Calculated properties

Task: estimate the HSE06 result for LiHSe (space group Ama2).
Answer: calculated smallest direct gap 3.77 eV

Q: What does r2SCAN+rVV10 give for Rb2BiSbTe4 (space group R-3m)?
A: The lowest zone-centre optical mode frequency is 25 cm⁻¹ and the maximum zone-center phonon frequency with LO-TO splitting is 160 cm⁻¹.

Task: estimate the HSE06+D3 result for α-manganese(II) selenide (space group Fm-3m).
Answer: magnetic moment per atom 0.00 μB/atom

Task: estimate the r2SCAN+rVV10 result for Na2O2 (space group Immm).
Answer: magnetic moment per atom 0.00 μB/atom

Task: estimate the r2SCAN+rVV10 result for MgTiCl6 (space group R-3).
Answer: volumetric mass density 2.69 g/cm³, energy above the lowest-energy combination of other phases 61 meV per atom and cohesion energy 3.79 eV per atom

As measured, CuGaSe2 (I-42d) has a hole mass of 1.2 m_e.
Q: What does a calculation of effective masses (r2SCAN on HSE06's structure, without spin-orbit coupling) give for chalcopyrite copper gallium selenide?
A: The minimum eigenvalue of the hole effective-mass tensor is 0.48 m_0, the m_h* along the heaviest direction is 0.80 m_0, the splitting between the top two valence bands at the VBM is 0.12 eV, the smallest splitting between the lowest and next conduction bands near the conduction band minimum is 1.55 eV, the smallest separation ΔE_min to the next band for near-edge hole states is 0.04 eV and the splitting between the spin-up and spin-down conduction band minima is 0.00 eV.

Q: What does phonons alone in PBEsol, at 300 K give for TbTl (space group Pm-3m)?
A: The electron MFP at room temperature is 7.5 nm.

Q: What does r²SCAN give for YRhSn (space group P-62m)?
A: The volumetric mass density is 8.21 g/cm³, the energy above the lowest-energy combination of other phases is -52 meV per atom, the cohesion energy is 5.23 eV per atom and the N(E_F) is 0.59 per eV per atom.

Experiment gives InCl (Cmcm) a density of 4.18 g/cm³ (red form).
Task: estimate the HSE06+D3 result for indium(I) chloride (space group Cmcm).
Answer: calculated smallest direct gap 1.61 eV, volumetric mass density 4.45 g/cm³ and energy above the lowest-energy combination of other phases 49 meV per atom

Task: estimate the r²SCAN result for Rb4V2O7 (space group P-3m1) (remark: or more).
Answer: m_h* along the heaviest direction 50 m_0

Task: estimate the r2SCAN+rVV10 result for KGaCr2O8 (space group C2/m).
Answer: volumetric mass density 3.31 g/cm³, energy above the lowest-energy combination of other phases -27 meV per atom and cohesion energy 4.84 eV per atom

Q: What does HSE06 give for LiYCl4 (space group P4/nbm)?
A: The calculated bandgap energy is 5.60 eV.

Task: estimate the the Bethe-Salpeter equation (on r2SCAN's bands, from G0W0's gap) result for CsTa(PO4)2 (space group C2/m) (gap: G0W0).
Answer: calculated excitation energy of the lowest bright exciton (using the G0W0 quasiparticle gap) 5.47 eV

Q: What does r²SCAN give for MgPd6BSb (space group F-43m)?
A: The volumetric mass density is 9.77 g/cm³, the energy above the lowest-energy combination of other phases is 37 meV per atom, the cohesion energy is 4.35 eV per atom and the N(E_F) is 0.51 per eV per atom.

Q: What does phonons alone in r2SCAN, at 300 K give for HfGeTe (space group P4/nmm)?
A: The electronic mean free path ℓ at room temperature calculated with r²SCAN is 17.8 nm.

Task: estimate the r2SCAN+rVV10 result for Pb2ZrSn4F16 (space group C2/c).
Answer: magnetic moment per atom 0.00 μB/atom